Within r2SCAN+U+rVV10 shifted to the HSE06 gap, Ni(UO2)2(AsO4)2·12H2O (P-1) is found to have a real part of the refractive index at 589 nm with the electric field 18° off the a axis of 1.59, a real part of the refractive index at 589 nm with the electric field 17° off the b axis of 1.59 and a refractive index at 589 nm nearly normal to the ab plane of 1.67.
KTiVBr6 (C2/c) was studied in r2SCAN+U+rVV10 shifted to the HSE06 gap, where its 589 nm refractive index for polarization 8° off the c-axis equals 1.91, its refractive index along the b axis at 589 nm equals 2.03 and its refractive index (589 nm, nearly ⊥ bc plane) equals 2.05.
Br1 F5 (Cmc21) was studied in r2SCAN+rVV10 shifted to the HSE06 gap, where its refractive index along the a axis at 589 nm equals 1.72, its refractive index along the b axis at 589 nm equals 1.59 and its refractive index n in the crystallographic c direction at λ = 589 nm equals 1.67.
Ge1 Li2 O4 Rb2 (P-1) was studied in r2SCAN shifted to the HSE06 gap, where its refractive index at 589 nm nearly normal to the ac plane equals 1.65, its real part of the refractive index at 589 nm with the electric field 7° off the a axis equals 1.67 and its 589 nm refractive index for polarization 13° off the c-axis equals 1.68.
Tl3UF7 (Cm) was studied in r2SCAN+U shifted to the HSE06 gap, where its refractive index (589 nm, nearly ⊥ bc plane) equals 1.73, its real part of the refractive index at 589 nm with the electric field 12° off the b axis equals 1.76 and its 589 nm refractive index for polarization 12° off the c-axis equals 1.78.
Cl2 S2 Zr1 (C2/m) was studied in r2SCAN+rVV10 shifted to the HSE06 gap, where its 589 nm refractive index for polarization 36° off the c-axis equals 2.30, its real part of the refractive index at 589 nm with the electric field 14° off the a axis equals 2.38 and its refractive index along the b axis at 589 nm equals 2.40.
O6 Rb1 Ru1 Te1 (P312) was studied in r2SCAN shifted to the HSE06 gap, where its ordinary-ray index of refraction at a wavelength of 589 nm equals 2.27 and its refractive index n in the crystallographic c direction at λ = 589 nm equals 1.92.
Within r2SCAN+rVV10 shifted to the HSE06 gap, Tl4ICl3 (Cmmm) is found to have a refractive index along the a axis at 589 nm of 2.31, a refractive index along the b axis at 589 nm of 2.30 and a refractive index n in the crystallographic c direction at λ = 589 nm of 2.31.
Within r2SCAN+rVV10 shifted to the HSE06 gap, C30H32N2O2S2Si2 (P-1) is found to have a 589 nm refractive index for polarization 31° off the c-axis of 1.56, a real part of the refractive index at 589 nm with the electric field 51° off the a axis of 2.11 and a real part of the refractive index at 589 nm with the electric field 29° off the b axis of 2.65.
Within r2SCAN+rVV10 shifted to the HSE06 gap, As4 Ba2 In2 Mg1 (C2/m) is found to have a 589 nm refractive index for polarization 10° off the c-axis of 3.52, a refractive index along the b axis at 589 nm of 3.72 and a real part of the refractive index at 589 nm with the electric field 28° off the a axis of 4.05.
Within r2SCAN shifted to the HSE06 gap, Pb4Sn2Sb2O13 (Imm2) is found to have a refractive index along the a axis at 589 nm of 2.29, a refractive index along the b axis at 589 nm of 2.28 and a refractive index n in the crystallographic c direction at λ = 589 nm of 2.28.
Bi4Se3S3 (Pmc21) was studied in r2SCAN shifted to the HSE06 gap + SOC, where its refractive index along the a axis at 589 nm equals 5.34, its refractive index along the b axis at 589 nm equals 5.18 and its refractive index n in the crystallographic c direction at λ = 589 nm equals 4.71.
Cu1 Pb2 S5 U1 (Cmc21) was studied in r2SCAN shifted to the HSE06 gap, where its refractive index along the a axis at 589 nm equals 3.57, its refractive index along the b axis at 589 nm equals 3.67 and its refractive index n in the crystallographic c direction at λ = 589 nm equals 3.25.
Within r2SCAN shifted to the HSE06 gap, Co1 Li7 N4 (P42/nmc) is found to have an ordinary-ray index of refraction at a wavelength of 589 nm of 4.37 and a refractive index n in the crystallographic c direction at λ = 589 nm of 2.91.
Ta9O21(PO4) (I-4) was studied in r2SCAN shifted to the HSE06 gap, where its ordinary-ray index of refraction at a wavelength of 589 nm equals 2.11 and its refractive index n in the crystallographic c direction at λ = 589 nm equals 2.05.
Within r2SCAN shifted to the HSE06 gap, Ag1 S3 Sc1 Sr1 (P21/m) is found to have a real part of the refractive index at 589 nm with the electric field 34° off the a axis of 2.65, a refractive index along the b axis at 589 nm of 2.73 and a 589 nm refractive index for polarization 50° off the c-axis of 2.76.
C14H20O2S (P1) was studied in r2SCAN+rVV10 shifted to the HSE06 gap, where its real part of the refractive index at 589 nm with the electric field 22° off the b axis equals 1.61, its real part of the refractive index at 589 nm with the electric field 18° off the a axis equals 1.71 and its 589 nm refractive index for polarization 16° off the c-axis equals 1.82.
Within r2SCAN shifted to the HSE06 gap, Ag3 F9 Hf1 (Cc) is found to have a refractive index along the b axis at 589 nm of 0.80, a 589 nm refractive index for polarization 3° off the c-axis of 1.11 and a refractive index (589 nm, nearly ⊥ bc plane) of 1.45.
Br8 Ce3 K1 (C2/m) was studied in r2SCAN+U shifted to the HSE06 gap, where its refractive index n in the crystallographic c direction at λ = 589 nm equals 1.80, its refractive index along the b axis at 589 nm equals 1.93 and its n(589 nm) for E ⊥ bc equals 2.22.
Within r2SCAN+rVV10 shifted to the HSE06 gap, I1 O4 Pb1 Tc1 (C2/m) is found to have a refractive index along the b axis at 589 nm of 2.33, a real part of the refractive index at 589 nm with the electric field 4° off the a axis of 2.56 and a refractive index at 589 nm nearly normal to the ab plane of 2.85.
Within r2SCAN shifted to the HSE06 gap, As1 Cu3 S3 (C2/c) is found to have a 589 nm refractive index for polarization 50° off the c-axis of 3.45, a refractive index along the b axis at 589 nm of 3.54 and a real part of the refractive index at 589 nm with the electric field 32° off the a axis of 3.65.
Cu2 F5 Li1 (Cmcm) was studied in r2SCAN shifted to the HSE06 gap, where its refractive index along the a axis at 589 nm equals 1.62, its refractive index along the b axis at 589 nm equals 1.44 and its refractive index n in the crystallographic c direction at λ = 589 nm equals 1.53.
C19H16ClRh (C2) was studied in r2SCAN+rVV10 shifted to the HSE06 gap, where its refractive index along the a axis at 589 nm equals 1.89, its refractive index along the b axis at 589 nm equals 1.97 and its refractive index at 589 nm normal to the ab plane equals 2.11.
Within r2SCAN shifted to the HSE06 gap, Er2 O14 S2 Te2 Zn1 (P-1) is found to have a 589 nm refractive index for polarization 30° off the c-axis of 1.79, a real part of the refractive index at 589 nm with the electric field 53° off the b axis of 1.85 and a real part of the refractive index at 589 nm with the electric field 19° off the a axis of 1.88.
Mg1 Na2 Sb2 Zn1 (Ibam) was studied in r2SCAN+rVV10 shifted to the HSE06 gap, where its refractive index along the a axis at 589 nm equals 3.83, its refractive index along the b axis at 589 nm equals 3.46 and its refractive index n in the crystallographic c direction at λ = 589 nm equals 4.00.
Within r2SCAN+rVV10 shifted to the HSE06 gap, I2 O11 S2 (Pna21) is found to have a refractive index along the a axis at 589 nm of 2.00, a refractive index along the b axis at 589 nm of 1.90 and a refractive index n in the crystallographic c direction at λ = 589 nm of 1.93.
Np1 O8 Pb2 Sr1 (Cmmm) was studied in r2SCAN shifted to the HSE06 gap, where its refractive index along the a axis at 589 nm equals 2.20, its refractive index along the b axis at 589 nm equals 2.30 and its refractive index n in the crystallographic c direction at λ = 589 nm equals 2.40.
Within r2SCAN+rVV10 shifted to the HSE06 gap, AlPSe4 (P222) is found to have a refractive index along the a axis at 589 nm of 2.48, a refractive index along the b axis at 589 nm of 2.50 and a refractive index n in the crystallographic c direction at λ = 589 nm of 2.38.
Within r2SCAN+rVV10 shifted to the HSE06 gap, Na3Bi2VSe6 (C2/m) is found to have a real part of the refractive index at 589 nm with the electric field 30° off the a axis of 2.40, a refractive index at 589 nm nearly normal to the ab plane of 2.66 and a real part of the refractive index at 589 nm with the electric field 30° off the b axis of 3.20.
Within r2SCAN+U shifted to the HSE06 gap, Ba3CoTa2O9 (P-3m1) is found to have an ordinary-ray index of refraction at a wavelength of 589 nm of 2.15 and a refractive index n in the crystallographic c direction at λ = 589 nm of 2.14.
Within r2SCAN+rVV10 shifted to the HSE06 gap, Mg1 Na2 Se6 Zr2 (C2/m) is found to have a refractive index at 589 nm normal to the ab plane of 2.73, a refractive index along the a axis at 589 nm of 3.36 and a refractive index along the b axis at 589 nm of 3.37.
Within r2SCAN+rVV10 shifted to the HSE06 gap, Bi2 Ca1 O4 (C2/m) is found to have a n(589 nm) for E ⊥ bc of 2.16, a refractive index n in the crystallographic c direction at λ = 589 nm of 2.29 and a refractive index along the b axis at 589 nm of 2.30.